DFT results

Q: What does DFT-r2SCAN give for MnFePt2Ni4 in Pmm2?
A: The a-axis length is 3.652 angstrom, the unit-cell parameter b is 3.712 angstrom and the unit cell dimension c is 7.309 angstrom.

Task: estimate the DFT-r2SCAN result for Ti$_4$AgAl$_5$ in P4/mmm.
Answer: a-axis length 2.837 angstrom, unit cell dimension c 19.99 angstrom, mass per unit volume 4.481 g/cc, nearest-neighbor distance averaged over all atoms 2.818 angstrom and minimum distance between any two atoms 2.793 angstrom

Task: estimate the DFT-PBEsol result for U$_2$Ir$_2$Sn in P4/mbm.
Answer: a-axis length 7.579 angstrom, unit cell dimension c 3.490 angstrom, mass per unit volume 16.22 g/cc, nearest-neighbor distance averaged over all atoms 2.782 angstrom and mean separation ⟨d⟩ between tin and its 14 closest neighbors 3.236 angstrom

Task: estimate the DFT-r2SCAN result for an iridium-on-zinc substitution (site 1 of 3) in alpha-zinc phosphide in P4$_2$/nmc (1 of 24 replaced).
Answer: a-axis length 8.040 angstrom, unit cell dimension c 11.17 angstrom, avg. dopant–NN distance (3 neighbors) 2.348 angstrom and ΔV/V (per-atom volumes) -1.230 %

Q: What does DFT-HSE06 give for RbCaSb in P4/nmm?
A: The a-axis length is 5.391 angstrom, the unit cell dimension c is 8.525 angstrom, the mass per unit volume is 3.314 g/cc, the nearest-neighbor distance averaged over all atoms is 3.361 angstrom and the minimum distance between any two atoms is 3.170 angstrom.

Task: estimate the r2SCAN+D3(BJ) result for Sb$_2$Ga$_2$SSe$_5$ in Cm.
Answer: a-axis length 19.81 angstrom, unit-cell parameter b 3.734 angstrom, unit cell dimension c 6.876 angstrom, mass per unit volume 5.532 g/cc, nearest-neighbor distance averaged over all atoms 2.586 angstrom and conventional unit cell angle β 107.1 °

Q: What does DFT-r2SCAN give for a strontium-on-calcium substitution in Ca$_2$RhAgN in P4/mmm (1 of 12 replaced)?
A: The a-axis length is 5.058 angstrom, the unit cell dimension c is 3.793 angstrom, the avg. dopant–NN distance (2 neighbors) is 2.628 angstrom and the ΔV/V (per-atom volumes) is 1.356 %.

Task: estimate the rVV10 result for V2NbWTe8 in Pmm2.
Answer: a-axis length 3.666 angstrom, unit-cell parameter b 13.90 angstrom, unit cell dimension c 6.339 angstrom, mass per unit volume 7.195 g/cc, nearest-neighbor distance averaged over all atoms 2.761 angstrom and mean separation ⟨d⟩ between tungsten and its 6 closest neighbors 2.782 angstrom